Calculated properties

Formula, Space group, Case, Theory, Remark, Result
TaMo(100) slab, P4/nmm, 9.6 Å slab, HSE12s, -, WF 3.8 eV
BaCaZnAs₂(110) slab, Cmc2₁, 8.4 Å slab, hybrid DFT (HSE06), -, specific surface energy 0.8 J/m²
TiAl₂(101̄0) slab, P6₃/mmc, 13.2 Å slab, DFT-PBEsol, -, N(E) within ~0.2 eV of EF 0.650 states/eV per atom
K₂Cd₂SSe₂, C2/m, -, DFT-PBEsol, doubtful, harmonic mean of the directional hole effective masses 0.590 m0
TiRuGe, Pnma, -, DFT-PBEsol, -, N(E) within ~0.4 eV of EF 0.584 states/eV per atom
Hf₅Co₄Pd(101) slab, P4/mmm, 9.2 Å slab, PBEsol+SOC, -, N(E) within ~0.2 eV of EF 1.056 states/eV per atom; maximum local spin moment 0.814 μ_B; largest magnitude of the atomic orbital moment μL 0.053 μ_B
Zn₂SnGeAsSb₃, P1, -, DFT (r2SCAN), -, E_f -0.1 eV/atom
CoNi₂Al₂, -, "(001)-oriented slab, ~7 Å thick, indexed on the ordered crystal's axes, outermost Ni replaced by Pt", HSE12s, -, WF 5.4 eV